Computed values

compound & symmetry & theory & nearest-neighbour bond length d(In–As) [angstrom] & nearest-neighbour bond length d(K–As) [angstrom] & nearest-neighbour bond length d(Fr–As) [angstrom] \\
\hline
InKFr$_{2}$As$_{2}$ & Ibam & r2SCAN+rVV10 & 2.74 & 3.28 & 3.67 \\